Task: estimate the r2SCAN result for an In atom (neighbours O at 2.05, 2.06, 2.12, 2.16 and 2.20 Å; nearest metal Zn at 3.10 Å; 5.12 Å from the defect) at an O vacancy (charge +1; the missing O was bonded to 1 Ga and 2 Zn; nearest metals Ga at 1.5 Å, Zn at 1.8 Å, Zn at 2.1 Å, Zn at 3.4 Å and Ga at 3.6 Å) in amorphous InGaZnO4 of low density (5.24 g/cm³) (remark: not checked against measurements; a learned potential made the glass; this method's Ga and In couplings were 30 to 70% too small in two measured radicals; the isotropic part lacks core polarization; this form is never the stable one in HSE06).
Answer: ¹¹⁵In hyperfine tensor average (Axx + Ayy + Azz)/3 99.0 MHz, ¹¹⁵In hyperfine coupling tensor principal component (smallest in magnitude) 96.0 MHz, middle eigenvalue of the In-115 hyperfine matrix (ordered by magnitude) 97.0 MHz and ¹¹⁵In hyperfine interaction along the principal axis of strongest coupling 104 MHz